Simulation summary

Compound	Space group	Method	Remark	Highest zone-center phonon [cm⁻¹]
Ta4Nb3W	P4/mmm	PET-MAD-S 1.6 (machine-learned potential)	without LO-TO splitting	175